Computed values

formula & symmetry & case & functional & remark & result \\
\hline
vanadyl phosphate & P4/n & - & r²SCAN+rVV10 & - & upper limit of the phonon spectrum 1179 cm-1; highest Γ-point LO phonon wavenumber 1174 cm-1; centroid of the phonon DOS 507 cm-1; Debye temperature ΘD based on the mean phonon frequency ⟨ω⟩ 972 K; width of the largest phonon bandgap 226 cm-1; phonon zero-point energy EZP 94.3 meV per atom \\
Bi₂₅FeO₄₀ & P23 & - & r²SCAN+U and HSE06 & has imaginary modes & ε_inf 5.52; RI 2.35; optical anisotropy Δn 0.000; normal-incidence reflectance below the band gap 0.162; αel 155 Å³ per formula unit; highest polar LO phonon frequency 633 cm-1 \\
ZnSn₂O₅ & Cmcm & valence-band holes & r²SCAN+SOC & - & Seebeck coefficient (1e+18 cm⁻³ doping, 600 K) 762 μV K⁻¹; Seebeck coefficient (1e+19 cm⁻³ doping, 600 K) 563 μV K⁻¹; Seebeck coefficient (1e+20 cm⁻³ doping, 600 K) 365 μV K⁻¹; Seebeck coefficient (1e+21 cm⁻³ doping, 600 K) 167 μV K⁻¹ \\
SrGeN₂ & C2/c & - & r2SCAN & - & single-axis rms displacement u_rms (Sr, 0 K) 0.042 angstrom; single-axis rms displacement u_rms (Ge, 0 K) 0.033 angstrom; single-axis rms displacement u_rms (N, 0 K) 0.055 angstrom \\